DFT results

Q: What does DFT-r2SCAN give for the TmBi2O4Br(001) surface in #123 (top layer a half layer of Br, then Bi)?
A: The outward displacement of the outermost Br atoms relative to the slab centre is -0.27 angstrom.

Task: estimate the DFT-HSE06 result for the (01-11) surface of Sr3ZnNb2O9 in P-3m1 (ending in SrO (out of Sr3O3) over ZnNb2O6, from the bulk band edges).
Answer: ionization potential (IP) 5.49 eV

Q: What does r2SCAN+rVV10 give for NiFeSe4 in #12?
A: The overall nucleus-to-nucleus thickness of the 2D sheet is 2.68 angstrom, the interlayer distance in the bulk crystal is 5.22 angstrom and the shortest interlayer contact distance d_min is 3.34 angstrom.

Q: What does DFT-r2SCAN give for the ScZn12(100) surface in #139 (top layer a half layer of Zn, then Zn and 4 Zn and, on the other side, top layer a half layer of Zn, then ScZn4)?
A: The surface energy γ̄ (mean of top and bottom surfaces) is 1.17 J/m² and the average tensile surface stress (τ11 + τ22)/2 is 2.3 N/m.

Task: estimate the r2SCAN with HSE06 band edges result for a Ga(Y) center in yttrium gallium garnet (Y3Ga5O12) (remark: further charges may be stable).
Answer: ZPL of the conduction-band-to-defect transition (initial charge state +1) 4.18 eV, lattice relaxation energy for electron capture by the +1 charge state 1.13 eV, ⟨ħω⟩ (e⁻ capture, initial q = +1) 54 meV, lower bound on the Huang–Rhys factor S for electron capture in charge state +1 21.0, classical electron capture barrier for charge state +1 2.05 eV and peak photon energy emitted if electron capture by the +1 charge state is radiative 3.05 eV

Q: What does DFT-HSE06 give for the barium platinate(21-30) surface in #186 (top layer O, then O, Ba and O, from the bulk band edges)?
A: The electron affinity is 2.14 eV.

Q: What does r2SCAN+rVV10 with HSE06 band edges give for a H(i) center in ordered MgBr0.5Cl1.5 in #166?
A: The zero-phonon line (ZPL) for hole capture at q = 0 is 3.69 eV and the relaxation energy for hole capture in charge state 0 is 2.97 eV.

Task: estimate the DFT-r2SCAN result for the (001) surface of pre-perovskite PbTiO3 in I4/m (ending in half a plane of PbTiO3 over PbTiO3).
Answer: outward displacement of the outermost Pb atoms relative to the slab centre -0.16 angstrom and outward displacement of the outermost Ti atoms relative to the slab centre -0.14 angstrom

Q: What does DD-RSH-CAM give for F on S's site in NbS3 in P21/c (site 4e at 0.13 0.07 0.92) (remark: further charges may be stable)?
A: The acceptor ionization energy (0/−) is 0.81 eV and the (0/−) defect level below the bottom of the conduction band is 0.31 eV.

Task: estimate the r2SCAN+rVV10 with HSE06 band edges result for a Vac(Te) center in Au3NbTe4 in #215.
Answer: emission FWHM at 300 K for hole capture in charge state -1 0.17 eV

Q: What does DFT-r2SCAN give for the Zr8Co2N(001) surface in #12 (top layer Zr, then Zr and Co)?
A: The workfunction is 3.04 eV.

Q: What does r2SCAN+rVV10 give for the K4Ge(P2S6)2(001) surface in #15 (top layer KS, then 2 S)?
A: The outward displacement of the outermost S atoms relative to the slab centre is 0.00 angstrom and the outward displacement of the outermost K atoms relative to the slab centre is -0.27 angstrom.

Task: estimate the DFT-r2SCAN result for a neutral Vac(F) center in YBiO2F2 in #115 (F-rich).
Answer: E_form 5.35 eV

Q: What does DFT-r2SCAN give for the (010) surface of HgP2 in Pna21 (ending in P over Hg)?
A: The outward displacement of the outermost P atoms relative to the slab centre is -0.57 angstrom.

Q: What does r2SCAN with HSE06 band edges give for an As(Si) center in C-type lutetium pyrosilicate (in the growth that favours it most)?
A: The defect formation energy at the valence band maximum (q = +1) is -2.21 eV, the defect formation energy at the valence band maximum (q = 0) is 1.95 eV, the defect formation energy at the valence band maximum (q = -1) is 5.40 eV, the defect formation energy at the valence band maximum (q = -2) is 11.89 eV and the defect formation energy at the valence band maximum (q = -3) is 17.39 eV.

Task: estimate the r2SCAN+U result for a randomly mixed alloy of Mn0.75Fe0.25SiO3 in #14.
Answer: ΔEf -2.65 eV per atom

Q: What does DFT-r2SCAN give for the (111) surface of BaNi2Si2 in Cmcm (ending in Si over Ni)?
A: The mean of the two principal surface stresses (tension positive) is 0.0 N/m.

Q: What does DFT-HSE06 give for a Vac(Sb) center in Tl3SbS3 in #160?
A: The (2+/+) defect level above the top of the valence band is 0.24 eV, the (2+/+) defect level below the bottom of the conduction band is 1.69 eV, the (−/3−) defect level above the top of the valence band is 1.48 eV and the (−/3−) defect level below the bottom of the conduction band is 0.45 eV.

Task: estimate the DFT-HSE06 result for the LaMnSbO(101) surface in #129 (top layer La, then MnO, from the bulk band edges).
Answer: ionization potential (IP) 3.16 eV

Task: estimate the DFT-r2SCAN result for the La21Fe8C12Bi7(110) surface in #225 (top layer 2 Bi, then 2 La and 4 La).
Answer: γ_surf 1.01 J/m²

Task: estimate the DFT-r2SCAN result for Zn2GaPN4 in #82.
Answer: volume per atom 10.6 A^3/atom

Q: What does DFT-r2SCAN give for the (101) surface of D022 HfAl3 in I4/mmm (ending in Al over Hf)?
A: The workfunction is 4.40 eV.

Task: estimate the DFT-HSE06 result for the (110) surface of CdSb2 in I4122 (ending in half a plane of Cd over 2 Sb, from the bulk band edges).
Answer: ionization potential (IP) 4.78 eV

Q: What does DFT-r2SCAN give for the rutile rhodium dioxide(101) surface (top layer O, then Rh)?
A: The workfunction is 5.78 eV.

Task: estimate the DFT-HSE06 result for a random alloy of Ca0.25Ba0.75F2 in Pnma.
Answer: calculated Eg 8.93 eV

Task: estimate the DFT-r2SCAN result for the bcc gold(100) surface (top layer a half layer of Au, then Au).
Answer: mean of the two principal surface stresses (tension positive) 1.2 N/m

Task: estimate the r2SCAN+rVV10 result for the ordered CdTe0.5Se0.5(001) surface in #122 (top layer a half layer of Cd, then TeSe, from the bulk band edges).
Answer: electron affinity 4.42 eV

Q: What does DFT-HSE06 give for a N(Te) center in AgIn2SbTe2 in #36?
A: The acceptor ionization energy (0/−) is 0.07 eV and the (0/−) defect level below the bottom of the conduction band is 0.40 eV.

Q: What does DFT-HSE06 give for a Sr(La)-Vac(O) pair in A-lanthanum oxide?
A: The complex binding energy (Fermi level in the middle of the gap, > 0 is attractive) is 0.37 eV, the complex binding energy (Fermi level at the conduction band minimum, > 0 is attractive) is -0.22 eV and the complex binding energy (neutral pair from neutral constituents, > 0 is attractive) is 3.85 eV.

Q: What does DFT-r2SCAN give for the (001) surface of Ho2Al in Pnma (ending in Ho over Al)?
A: The γ_surf is 1.31 J/m².

Task: estimate the DFT-r2SCAN result for the LaPt3Al2(11-21) surface in #191 (top layer a half layer of Pt, then LaPt2Al2).
Answer: mean of the two principal surface stresses (tension positive) 2.0 N/m

Task: estimate the DFT-r2SCAN result for the Cs2H2SiP4O14(100) surface in #2 (top layer HO2, then O, CsO3, Cs, 2 P, P, P and 4 O).
Answer: height of occupied surface states above the valence-band maximum (VBM) 0.25 eV and mean of the two principal surface stresses (tension positive) 0.2 N/m